Calculated properties

With r2SCAN+rVV10, we obtain for Bi₂AuIrBa [P2₁/m, monoclinic] a unscreened plasma energy of free electrons of 3.93 eV, a least unscreened plasma energy over polarisations of 2.97 eV, a lowest plasmon of 11.15 eV, a plasmonic quality −ε1/ε2 at 633 nm of 0.04, a sunlight absorbed by an opaque piece of 47 % and a daylight through a 10 nm film of 32 %.
Calculations on Au₃Tm [Pmmn, orthorhombic] with r2SCAN yield a unscreened plasma energy of free electrons of 5.19 eV, a least unscreened plasma energy over polarisations of 4.63 eV, a lowest plasmon of 12.59 eV, a plasmonic quality −ε1/ε2 at 633 nm of 0.57, a sunlight absorbed by an opaque piece of 35 % and a daylight through a 10 nm film of 33 %.